Simulation summary

1. hexagonal BiPO4 (P3121): r2SCAN meta-GGA G-modulus 42 GPa, modulus of elasticity 104 GPa
2. Zr2Zn3Al (R-3m): r2SCAN+rVV10 bulk modulus K 119 GPa